formula	case	method	remark	core-level Hf 4f7/2 binding energy (from the vacuum level of the adsorbate-free surface, calibrated to one measured line) [eV]
OH-terminated amorphous HfO$_{2}$ (6.7 OH nm⁻²)	surface Hf atom (bonded to 6 O, and to Cl of the adsorbate; 3.1 Å below the adsorbate-free surface's top heavy atom) beside intact adsorbed Si2Cl6, areal coverage of 0.84 per square nanometer	r2SCAN ΔSCF on r2SCAN+rVV10 geometries	its lab check passed, but had no case like this; one small patch, and a learned potential made the glass; its calibration, in a metal, may not carry over; at best metastable, as a reacted form is lower; less sure for a transition metal in a compound	21.07